DFT results

| compound | symmetry | functional | formation energy [eV per atom] |
|---|---|---|---|
| HgZn3Se2Te2 | P3m1 | DFT (LDA) | -0.40 |
| Sn2GeSi6C | Cm | PET-MAD-S 1.6 (machine-learned potential) | 0.30 |